| Crystal | Space group | System | Method | Remark | Result |
|---|---|---|---|---|---|
| ordered Cd0.25Hg0.75Te | R3m | In(Hg) (site 2 of 3), 1 out of 12 | DFT-PBEsol | doubtful | ΔE_sub 0.04 eV |
| Cs4PbGe3Sb4 | Cm | - | DFT-HSE06 | - | calculated bandgap energy 0.46 eV |
| Ga3AlAs2Sb2(010) | Cm | 6.3 Å thick layer | DFT-r2SCAN | - | E_vac − E_VBM 5.09 eV |
| Cu2ZnSnSe4 | I-42m | Sc substituting for Cu, 1 in 10 | DFT-HSE06 | - | calculated occupied-unoccupied gap 0.000 eV |
| HfTeH2 | R3m | - | SevenNet-l3i5 (machine-learned potential) | - | arithmetic mean of the Voigt and Reuss shear moduli 30.86 GPa; Young's modulus (Voigt–Reuss–Hill average) 81.63 GPa; elastic modulus C11 137.2 GPa; elastic modulus C12 77.89 GPa; elastic modulus C13 58.63 GPa; elastic modulus C33 75.36 GPa |
| Sc2InN3(010) | Pmmn | 9.1 Å thick layer | DFT-HSE06 | - | calculated bandgap energy 2.17 eV |
| Ru5Pt3 | Cmm2 | neutral Pt-on-Ru antisite (next to 5 Pt and 7 Ru), 32-atom cell, Ru-rich | r²SCAN+D3(BJ)-ATM | - | formation energy E_f -0.25 eV |
| CuNiO2 | C2/m | (100) surface, 9.7 Å film | DFT-HSE06 | doubtful | net magnetic moment μ 0.25 Bohr magnetons per atom |
| Y2NiGe6 | Pm | - | DFT-PBEsol | - | mean density of states in a window of roughly ±0.4 eV centred on EF 0.276 states/eV per atom |
| rhombohedral B13C2 | - | O(B) (next to 5 B and 1 C), 1 out of 52 | DFT (LDA) | doubtful: it includes the strain energy of another functional's geometry | ΔE_sub -0.25 eV |
| Zn4S2SeTe | P3m1 | - | DFT-PBEsol | - | calculated maximum bandgap in the neighbourhood of the Fermi energy 0.247 eV; calculated occupied-unoccupied gap 0.247 eV |
| Fe4Pt3Ni(110) | P4/mmm | 9.4 Å thick layer | DFT-HSE06 | - | mean density of states in a window of roughly ±0.2 eV centred on EF 0.352 states/eV per atom; DOS spin polarization near EF -37.28 %; maximum site-projected spin moment 3.572 μ_B |
| MnFe5Ni6(100) | C2/m | 12.2 Å thick layer | DFT-r2SCAN | doubtful: this method may have relaxed the cell to another structure than the given one | net magnetic moment μ 1.93 Bohr magnetons per atom |
| BaSr3Pd2Ag6Ga8 | Fmm2 | - | PET-MAD-S 1.6 (machine-learned potential) | - | arithmetic mean of the Voigt and Reuss shear moduli 21.41 GPa; Young's modulus (Voigt–Reuss–Hill average) 57.49 GPa; highest Gamma-point phonon wavenumber of the calculated cell 197.2 1/cm; ν_VRH 0.342; longitudinal sound speed in the polycrystalline material 3.589 km s⁻¹; transverse elastic wave velocity in the polycrystal 1.757 km s⁻¹ |
| GeSi6C(11-20) | R3m | 7.4 Å thick layer | DFT-r2SCAN | - | surface energy γ 1.36 J/m² |
| TaPt2Ni | Pmmn | Ti(Ta), 1 out of 8 | r²SCAN+SOC | doubtful: it includes the strain energy of another functional's geometry | ΔE_sub -0.41 eV |